Computed values

Task: estimate the GGA-PBEsol result for an isolated Sn adatom on Pd(100).
Answer: minimum adatom–Pd distance in the ground-state adsorption geometry 2.60 angstrom, h_ad at the global-minimum site (zero at the clean surface's outermost atom) 1.72 angstrom, Bader charge q in the most favorable site 0.65 e and adatom local spin magnetic moment, magnitude, by Hirshfeld analysis at the energetically most favorable site 0.00 μ_B

Q: What does RPBE ΔSCF on r2SCAN+rVV10 geometries give for an N atom (bonded to 2 C and Si, and to Cu of the surface; one of 2 alike) of intact adsorbed SiMe(NMe2)3 on bare Cu(111) (coverage 1.14 per nm²) (remark: its lab check passed, but had no case like this; the hole is probably overscreened in this small cell)?
A: The BE(N 1s) relative to the Fermi edge with single-line experimental calibration is 399.38 eV.

Q: What does r2SCAN on r2SCAN+rVV10 geometries give for a surface W atom (bonded to 10 W, and to Si of the adsorbate; level with the adsorbate-free surface's top heavy atom; W-W 2.70 to 3.19 Å, W-adsorbate Si 2.75 Å) beside reacted SiI4 (split into Si (on W) and 4 × I (on W)) on bare (110)-oriented tungsten surface (coverage 0.88 per nm²) (remark: other products may be lower)?
A: The Q_Bader of W (ground state) is 0.16 e and the final-state Bader charge of W, including the core-hole charge is -0.43 e.

Task: estimate the HSE06 ΔSCF on r2SCAN+rVV10 geometries result for a Cl atom (in Cl2Zr; bonded to Zr, and to Ga of the surface) of the adsorbed product of the step O-H* + O-ZrCl3* → (O)2ZrCl2* + HCl (earlier: ZrCl4 binds at O-H and loses Cl as HCl) on am-InGaZnO4 with a surface OH concentration of 6.9 per nm² (coverage 0.86 per nm²) (remark: not checked against measurements; one small patch, and a learned potential made the glass; the surface is metastable, as it has a lower form; the product may have lower forms).
Answer: chemical shift ΔE_b of the chlorine 2p3/2 binding energy relative to chlorine bonded to zirconium in ZrCl4 vapour -2.64 eV

Q: What does PBE0-D3(BJ)/SMD//B3LYP-D4 give for Si–Si bond oxidation by ClO⁻ in water at a Si(OH)F-Si edge site of the H-capped Si10 cage cluster modeling Si(100) (3 further explicit waters, etchant at 1 mol/L, multistep oxidation) (remark: this method missed its lab check; rough, as its top isn't a saddle; only the oxidant's O transfer was searched, and its Cl transfer may be much faster)?
A: The ΔG‡ at 25 °C (maximum rise in G from the reactants or any prior minimum) is 34.7 kJ/mol and the common logarithm of the transition-state theory (TST) rate per bond per second in 1 molar etchant at 25 °C is 6.7.

Task: estimate the transition-state theory on r2SCAN+rVV10 result for one NH3 molecule in silicon-rich amorphous SiN:H network in which H makes up 13% of the atoms (Si52N56H16 cell) (remark: not checked against measurements; the glass is a bond-switching model; for the intact gas, which may also react with the glass; uncertain by an order of magnitude or more; a real film may be far more permeable; in some cells the gas only turns or shifts at the saddle, or a lower path may be missing, or the gas reacts beyond the saddle, or one of the path's saddles is unconfirmed, so the barrier may be too low).
Answer: log10 of the permeation coefficient in mol/(m·s·Pa) (low-pressure limit, 200 °C, median of 5 cells) -51.8 and log10 of the permeation coefficient in mol/(m·s·Pa) (low-pressure limit, 400 °C, median of 5 cells) -41.3

Task: estimate the r²SCAN result for an O atom (bonded to 1 Ga and 3 Zn; 3.23 Å from the defect) at an O vacancy with one H 2.8 Å away (charge -1; as H on metal; the missing O was bonded to 3 Ga; the metals nearest to the vacant site are Ga at 1.5 Å, Ga at 1.6 Å, Ga at 2.5 Å, Zn at 3.3 Å and Zn at 3.7 Å) in a-GaZnO (Ga:Zn = 1:2) (remark: not checked against measurements; a learned potential made the glass; metals trap two of the electrons, and in HSE06 such forms are almost never as stable as charge +1; without the cell's charged background, about 0.2 eV higher per unit of positive charge; with the core hole its sign may differ).
Answer: O 1s XPS binding energy shift (initial-state approximation) referenced to the mean of all O sites in the defect-free film 0.11 eV and initial-state O 1s core-level binding energy shift relative to the same atom in the defect-free structure -0.53 eV

Task: estimate the r²SCAN result for an In atom (bonded to 5 O; to 6 O without the defect; 2.29 Å from the defect) at an O vacancy holding two H (charge 0; as two H on metals; the missing O was bonded to 3 In; nearest metals In at 2.2 Å, In at 2.3 Å, In at 2.4 Å, In at 3.2 Å and In at 3.2 Å) in amorphous In2O3 (remark: such values missed their lab check, which had only other elements; a learned potential made the glass).
Answer: ¹¹⁵In NMR quadrupolar coupling parameter C_Q 270 MHz and electric-field-gradient (EFG) asymmetry η 0.38

Task: estimate the PBEsol on HSE06 geometries result for the Ca_Y–Ca_Y complex in C-type Y2O3 (charge -1, spin 1/2, on the Y site with 6 O at a mean 2.28 Å and the Y site with 6 O at a mean 2.28 Å, about C1 symmetry, nucleus: Ca with 6 O at 2.24 to 2.63 Å, part of the defect, 2.63 Å from the atom with the most spin) (remark: this charge is never the stable one; the isotropic part lacks core polarization).
Answer: ⁴³Ca Fermi-contact hyperfine constant 3.68 MHz and anisotropic ⁴³Ca hyperfine constant b (A∥ = a + 2b) -0.56 MHz

Task: estimate the r²SCAN result for an O atom (bonded to 2 Ga and 2 Zn at 1.88 to 2.06 Å) in amorphous Ga-Zn oxide (Ga:Zn = 1:1) (defect-free, quenched sample 3) (remark: such values missed their lab check; a learned potential made the glass; the sign means little, as η is near 1).
Answer: ¹⁷O NMR quadrupolar coupling parameter C_Q 3.16 MHz and electric-field-gradient (EFG) asymmetry η 0.90

Q: What does HSE06 (relaxed in HSE06) give for interstitial H in amorphous Sn-Zn oxide (Sn:Zn = 1:1) (155-atom sample no. 3) (remark: a learned potential made the glass; not checked against measurements; the RPA puts such levels lower in energy)?
A: The depth of the (+1/-1) level below the conduction band edge with each charge state at its most stable site and only the hydride counted at -1 is -1.05 eV and the thermodynamic (+1/-1) level measured downwards from the conduction band minimum, with the site optimized separately for each charge state is -0.27 eV.

Q: What does PW6B95-D3(BJ)//ωB97X-D3(BJ) give for an intermediate complex in the ligand exchange GaH(C2H5)2 + BH3 → GaH2(C2H5) + BH2CH2CH3 in the gas phase (singlet, with both the old and the new bonds) (remark: not checked against measurements)?
A: The enthalpy minus the summed enthalpies of the isolated reactants, all at 298 K is -123.1 kJ/mol.

Q: What does RPBE on r2SCAN geometries give for vacancy-mediated migration of palladium in WC (P-6m2) (on W's site, paired with a vacancy of W) (remark: not checked against measurements)?
A: The binding energy of the solute–vacancy pair (positive values mean binding) is 0.87 eV.

Q: What does CCSD(T) with measured sublimation enthalpies give for the reaction RhCp(CO)2(g) + 11/8 O2(g) → Rh(s) + 3/4 CpH(g) + 5/4 CO2(g) + 2 CO(g) + 1/4 H2O(g)?
A: The Δ_rH(298 K) is -5.30 eV.

Q: What does ωB97X-D3(BJ) give for the gas-phase oxidative addition Rh(hfac)(CO)2 + HI → RhH(hfac)I(CO)2 (hfac: hexafluoroacetylacetonate)?
A: The reaction entropy change ΔS at 298 K and a pressure of 1 bar is -147.4 J/(mol K) and the zero-point energy difference (products minus reactants) is 10.8 kJ/mol.

Task: estimate the HSE06 result for wurtzite AlN with In on 8.33% of the cation sites and Gd on 8.33% of the cation sites (stress-free, one quasi-random Al40In4Gd4N48 cell) (remark: the same calculation in r2SCAN+rVV10 missed its lab check).
Answer: basal-plane high-frequency permittivity ε_∞,11, 3 ∥ c 4.59 and ε_∞,∥ 4.73